Simulation summary

cyclo-C(C)CCHCHCH adsorbed on Rh(211) by rev-vdW-DF2 => closest C(ads)–Rh(surf) contact 1.93 Å, longest carbon-carbon bond length in the adsorbate 1.48 Å, d_C–H of the adsorbed species 1.09 Å